DFT results

At the r2SCAN+rVV10 level, orthorhombic AlHgSiSb3 in C2221, #20 shows a density of 5.83 g/cm³, an energy above competing phases of 97 meV/atom and a cohesive energy of 2.93 eV/atom.
According to r2SCAN meta-GGA, triclinic Ba2Tl2GeSe5 in P-1, #2 has a calculated band gap of 1.12 eV.
According to r2SCAN+rVV10, monoclinic B2SeS2 in C2/c, #15 has a volume of 16.5 Å³ per atom.
According to r2SCAN meta-GGA, triclinic Ga2MgGeO6 in P-1, #2 has a density of 5.18 g/cm³, an energy above competing phases of 10 meV/atom and a cohesive energy of 5.04 eV/atom.